crystal & space group & case & functional & remark & result \\
\hline
gas-phase reaction [ZnMe(OEt)]2 → 2 ZnMe(OEt) & - & - & PBE0-D3(BJ) & not checked against measurements & ΔH$_{diss}$ at 298 K 147.9 kJ/mol; ΔS$_{rxn}$ at 298 K and 1 bar 186 J/(mol K) \\
bare rutile TiO2(110) & - & ordered monolayer of the phosphonic acid C8H19O3P (R-PO(OH)2 → RPO3H* + H*, R = octyl, H* on a surface anion), 3.49 molecules per nm², 2 per cell & BEEF-vdW on rev-vdW-DF2 geometries & not checked against measurements; sensitive to the slab's thickness; protons moved, so the layer isn't quite the equation's product & ΔE$_{rxn}$ per molecule (vs uncoated surface + gas, negative if favourable) -2.21 eV \\
clean W(110) & - & reaction C6H18NSi2* + H2O → SiMe3(NHSiMe3) + OH* at a full inhibitor layer of hexamethyldisilazane (bound by SiMe3(NHSiMe3) → Si2C6H18N* + ½ H2; 2.0 per nm²), surface cell area 1.48 nm² & r2SCAN+rVV10 & this method missed its lab check on layers' densities and losses; some of the layer's molecules broke further as it was packed & E(adsorbed products) − E(separated reactants) -0.86 eV; energy of the separated products relative to the separated reactants 0.10 eV; reaction energy between isolated reactants and isolated products, surface annealed -0.28 eV; energy cost of desorbing the volatile by-product 0.96 eV \\
α-Al2O3 & R-3c & C on Al's site & HSE & an unsure finite-size correction; the host's gap may be too narrow; this method missed its lab check & (-4/-5) level relative to the valence band maximum 6.67 eV; (-4/-5) level's depth below the conduction band minimum 1.44 eV \\